TASK on r²SCAN geometries run on β-Ga2O3:Ta (C2/m) with [Ta] = 1.6×10²¹ cm⁻³ (4.17% of the Ga sites), periodic array of neutral dopants, site beside 6 O, at the undoped r2SCAN lattice, no spin-orbit coupling (remark: not checked against measurements; dopant states pin the Fermi level, so the carrier count is an estimate) finished: Ta-projected weight of the conduction-band edge = 11 %, E_c(minority spin) − E_c(majority spin) = -0.033 eV
HSE06 on r²SCAN+rVV10 geometries run on 2H-MoSe2 (P63/mmc) with 12.5% of the Mo atoms replaced by Ta (2.0×10²¹ cm⁻³), bulk layered crystal, periodic array of neutral dopants, at the undoped r2SCAN+rVV10 lattice, no spin-orbit coupling (remark: not checked against measurements) finished: Ta-projected weight of the conduction-band edge = 1.8 %, E_c(minority spin) − E_c(majority spin) = 0.022 eV